r²SCAN+rVV10 run on tetragonal W₆PtRh [P4/mmm], pressurized to 4.5 GPa finished: near-Fermi-level density of states (DOS, window half-width ≈ 0.2 eV) = 0.831 states/eV per atom